ωB97M-V/C-PCM//B3LYP-D4 predicts that the reaction HCl + GeF3(OSiH3) → SiH3(OH) + GeF3Cl in aqueous solution (undissociated species, c = 1 mol/L, pure H2O as implicit solvent only) (remark: checked against only a few measurements) has a Gibbs energy of reaction at 25 °C of -13.1 kJ/mol.
r²SCAN+rVV10 gives the reaction Ru(tmm)(CO)3 → Ru(tmm)(CO)2* + CO* (Ru(tmm)(CO)3 = tricarbonyl(trimethylenemethane)ruthenium) at a full inhibitor layer of trichloro(propyl)silane (bound by Si(nPr)Cl3 → SiC3H7Cl* + 2 Cl*; 1.3 per nm²), less one molecule per cell, on bare Ru(0001) (1.57 nm² cell) (remark: the inhibitors move aside, over an unknown barrier) a reacting Ru-C distance at the transition state (shorter of two) of 2.51 Å and a reacting Ru-C distance at the transition state (longer of two) of 2.74 Å.
PBE0-D3(BJ)//ωB97X-D3(BJ) predicts that electron attachment to an isolated Hf(GeH3)Cl3 molecule with dissociation into neutral HfCl3 and the GeH3⁻ anion (remark: not checked against measurements) has a thermochemical threshold energy at 0 K of 1.05 eV.
DFT (r2SCAN) gives an In atom (bonded to 5 O; to 6 O without the defect; 2.13 Å from the defect) at an O vacancy (charge 0; the missing O was bonded to 4 In; nearest metals In at 1.5 Å, In at 2.1 Å, In at 2.2 Å, In at 2.6 Å and Zn at 3.7 Å) in amorphous mixed oxide of indium, gallium and zinc in the atomic proportions 5:1:6 (remark: not checked against measurements; a learned potential made the glass; with the core hole its sign may differ) an initial-state In 1s binding-energy shift (relative to its element's mean in the defect-free film) of 0.60 eV and an initial-state In 1s binding-energy shift (relative to the same atom without the defect) of 0.44 eV.
HSE06 on r²SCAN geometries gives an O atom (bonded to 2 In and 1 Ga; 2.63 Å from the defect) at an O vacancy (charge 0; the missing O was bonded to 1 In and 2 Ga; nearest metals Ga at 1.4 Å, Ga at 1.5 Å, In at 2.3 Å, In at 3.3 Å and In at 3.7 Å) in InGaZnO4 (amorphous, quench rate = 270 K/ps) (remark: such values missed their lab check; a learned potential made the glass; includes a lasting rearrangement of the glass) a quadrupole coupling C_Q of ¹⁷O of 4.45 MHz.
rev-vdW-DF2 gives HCO adsorbed on Si-terminated CoSi2(111) (remark: this method missed its lab check) a formation energy (against CH4(g), H2O(g) and H2(g)) of 1.42 eV.
B3LYP-D4/C-PCM gives the second transition state in the aqueous cleavage of the Si-Br bond of SiH3-Br by water (helped by HF) (3 further explicit waters, etchant at 1 mol/L, associative path; at this point: Si-Br breaks and 2 H transfers) a Si-Br distance (bond to the leaving group) of 2.922 Å and a magnitude of the imaginary frequency of 388 cm-1.
PBE0-D3(BJ)//ωB97X-D3(BJ) gives gaseous Si(SiMe3)F3 (name: trifluoro(trimethylsilyl)silane) (remark: not checked against measurements; the ion is at best metastable) an anion vertical detachment energy of 1.11 eV.
optB88-vdW//r²SCAN+rVV10 predicts that the reaction [C2HN3]H* + RuO4 → [C2HN3]ORuO2(OH)* at a full inhibitor layer of 1,2,4-triazole (bound by triazole + NH2* → C2H2N3* + NH3; 3.4 per nm²) on amorphous Si3N4 with 4.3 NH2 and 4.3 NH per nm² (1.16 nm² cell) (remark: not checked against measurements; its edge-sharing tetrahedra may be unusually reactive; one patch of a glass that a learned potential made; the slab has a lower form) has a transition-state energy (relative to the separated reactants) of 0.58 eV, an activation barrier (from the adsorbed state) of 1.26 eV and a reaction energy (from the separated reactants to the adsorbed products) of -1.41 eV.
r²SCAN+rVV10 predicts that the reaction O-Ta(NMe2)4* + H → O-Ta(NMe2)3* + HNMe2 (ligand's removal by a hydrogen atom; following O-H* + Ta(NMe2)5 → O-Ta(NMe2)4* + HNMe2; the grafted Ta is bonded to one O of the surface) on α-cristobalite SiO2(101) terminated by 4.9 non-geminal single silanol groups per nm² (surface supercell of 1.63 nm²) has a H-N distance at the transition state (a bond that the reaction forms) of 1.45 Å, a Ta-N distance at the transition state (a bond that the reaction breaks) of 2.27 Å and a lower bound on the transition state's imaginary frequency of 1254 cm-1.
PBE0-D3(BJ)//ωB97X-D3(BJ) predicts that gaseous AlCl3(PH3) (name: trichloro(phosphine)aluminium) (remark: not checked against measurements; DFT may falsely share the charge between the ion's pieces) has an adiabatic ionization energy (the cation is in loosely held pieces) of 9.83 eV.
RPBE gives an O vacancy near the interface of SiO2 on polar GaN surfaces (0.7 Å into the amorphous SiO2 from interface 1, the Ga face, (0001), of GaN against SiO2, total charge 0, reaction: the O vacancy + H2 → 2 H on its cations) (remark: one path at one site in one model; not checked against measurements) an energy of the initial state relative to the neutral site alone and H2 in the gas of 0.29 eV, an energy of the transition state relative to the neutral site alone and H2 in the gas of 0.62 eV and an energy of the final state relative to the neutral site alone and H2 in the gas of -0.83 eV.
DFT (r2SCAN) predicts that a substrate-free layer, 0.84 nm thick, parallel to the (10-10) plane of MoP (space group P-6m2) (non-symmetric slab, 6 layers of atoms, phosphorus-terminated upper face decorated with ordered nitrogen adatoms at an areal density of 9.7 nm⁻²) (remark: the adsorbed layer is unstable against desorbing as molecules) has a density of states at the Fermi level (per atom of the conductor) of 0.375 states/(eV atom).
RPBE//r²SCAN+rVV10 predicts that the reaction La(acac)* + 2 F* → La vacancy + LaF2(acac)(g) at a top La atom (originally bonded to 9 F) on (0001)-oriented LaF3 surface (cell area 1.33 nm²) (remark: not checked against measurements) has a desorption energy of the etch product of 2.07 eV.
hybrid DFT (HSE06) gives interstitially incorporated H close to where the Al2O3 film meets the 4H-SiC(0001) substrate (2.0 Å into the amorphous Al2O3 from interface 1, the Si face, (0001), of 4H-SiC against Al2O3, bonded to 1 O at charge +1, bonded to 2 Al at charge -1) (remark: one site in one model; this method missed its lab check) a transition level above valence band of 4H-SiC (+1/-1) of 2.41 eV, a transition level below conduction band of 4H-SiC (+1/-1) of 0.72 eV, a transition level above valence band of amorphous Al2O3 (+1/-1) of 4.21 eV and a transition level below conduction band of amorphous Al2O3 (+1/-1) of 1.23 eV.
CCSD(T)//PBE0-D3(BJ) predicts that the gas-phase reaction Mo(NtBu)2H(NMe2) → Mo(NtBu)2 + HNMe2 (remark: not checked against measurements; a ground state's spin is unsure) has a reaction enthalpy at 298 K of 282.2 kJ/mol.